DFT results

B3LYP-D4/C-PCM predicts that Ti(NH2)3-NHTi(NH2)3 dissolved in water (before reaction begins at the bond denoted by the dash) has a d(Ti–N) for the bond to the leaving group of 1.759 Å.